Simulation summary

orthorhombic Ca1 Sn2 [Cmcm]
functional: HSE06
heat of formation: -0.4 eV per atom